DFT results

Calculations on a Ba atom occupying a Si lattice site (Ba_{Si}) in 4H-silicon carbide (space group P63mc, No. 186) (on the 2a site with 4 C neighbours at a mean 1.88 Å) with r²SCAN (remark: the spin is unsure) yield a m_loc(Ba), q = -1, PAW-sphere projection of 0.07 Bohr magnetons.